Computed values

When the gas-phase ion-pair formation e⁻ + TiEtCl2 → TiEtCl⁺ + Cl⁻ + e⁻ is calculated with CCSD(T)//ωB97X-D3(BJ) (remark: not checked against measurements), the minimum energy thermochemically required for the reaction at 0 K is 8.22 eV. When the gas-phase reaction BiCl2(OtBu) → BiCl2 + OtBu is calculated with PBE0-D3(BJ), the reactant Bi-O distance to the leaving group is 2.020 Å, the cumulative Wiberg-Mayer bond order of the leaving ligand to the remaining fragment is 0.82, the relaxed force constant of the bond that breaks is 293 N/m, the net Bader charge on the leaving group in the reactant is -0.55 e and the bond snapping energy (electronic, unrelaxed fragments) is 280 kJ/mol. We ran LAK on r2SCAN geometries on an H atom (neighbours In at 1.77 Å (which has 5 O); nearest O at 2.44 and 2.62 Å) at an O vacancy holding one H (charge 0; as H on metal; the missing O was bonded to 1 In, 1 Ga and 2 Zn; nearest metals Ga at 1.8 Å, Zn at 2.1 Å, In at 2.4 Å, Zn at 2.5 Å and Ga at 3.5 Å) in amorphous phase of InGaZnO4 (3 K/ps quench) (remark: not checked against measurements; a learned potential made the glass; it may ionize in a larger cell; this form is never the stable one in HSE06) and found that its isotropic hyperfine constant A_iso of ¹H is 69.7 MHz, its smallest-magnitude principal value of the ¹H hyperfine tensor is 66.3 MHz, its middle eigenvalue of the ¹H hyperfine matrix (ordered by magnitude) is 66.8 MHz and its largest-magnitude principal value of the ¹H hyperfine tensor is 75.8 MHz. When the breakup of free Si(NCO)2⁺ into the NCO⁺ fragment ion and its neutral partner Si(NCO) is calculated with ωB97M-V//ωB97X-D3(BJ) (remark: not checked against measurements), the ΔE_diss(0 K) is 7.30 eV. We ran r2SCAN+rVV10 on a freestanding (111)-oriented ZrO2 thin film 5 cation layers thick, cut from the ferroelectric orthorhombic Pca2_1 phase (polar axis [001], adsorbates: Cl⁻ (positive face) and H⁺ (negative face), 1 each per 46 Å²) (remark: not checked against measurements; sensitive to the arrangement of H; the k-mesh can miss a band edge) and found that its ionization energy at the positive polar face is 7.28 eV, its ionization energy (IE) at the face with negative polarization charge is 6.00 eV, its χ (P⁺ surface) is 3.36 eV, its χ (P⁻ surface) is 2.08 eV and its computed band gap (counting any surface states) is 3.92 eV. When the etch step (*O)3Si(CH3) + HCl(g) → (*O)3SiCl + CH4(g) (HCl replacing CH3) on α-cristobalite SiO2(101) with 4.9 Si-CH3 per nm² (in-plane cell area of 1.63 nm²) is calculated with r2SCAN+rVV10 (remark: this method missed its lab check on barriers), the forward barrier from the adsorbed state is 1.94 eV, the TS energy relative to isolated reactants is 1.61 eV, the reverse barrier from the adsorbed products is 2.80 eV and the overall reaction barrier, taken as the greatest climb from any state to a later one on the energy profile including desorption is 1.94 eV. We ran ωB97M-V//ωB97X-D3(BJ) on the gas-phase dissociative ionization e⁻ + Ti(NH2)2(NMe2) → Ti(NH2)2 + NMe2⁺ + 2 e⁻ (remark: not checked against measurements; unsure, as CCSD(T) disagrees; a ground state's spin is unsure; the ion is taken intact, though it has a lower isomer) and found that its minimum energy thermochemically required for the reaction at 0 K is 12.36 eV. We ran r2SCAN+rVV10 on rev-vdW-DF2 geometries on an ordered monolayer of the phosphonic acid C4H11O3P (R-PO(OH)2 → RPO3H* + ½ H2, R = butyl) on (100) face of bare copper (coverage 4.51 molecules nm⁻², 2 per surface cell) (remark: this kind of calculation missed its lab check; such changes were mostly too negative) and found that its Φ_coated − Φ_uncoated is -0.98 eV.